## baddeleyite (zirconium dioxide), Cl-on-O substitution paired with a Ga-on-Zr substitution, charge -1, spin 1/2, on the O site with 3 Zr at a mean 2.09 Å, about C1 symmetry, nucleus: Zr with 6 O at 2.12 to 2.29 Å and 1 Cl at 2.51 Å, with the most spin
DD-PBE0 on HSE06 geometries results
remark: hardly checked against measurements for such a metal; this charge is never the stable one; the orbital term is left out, and may be large; the isotropic part lacks core polarization
⁹¹Zr anisotropic hyperfine coupling constant b (A∥ = a + 2b): -11.0 MHz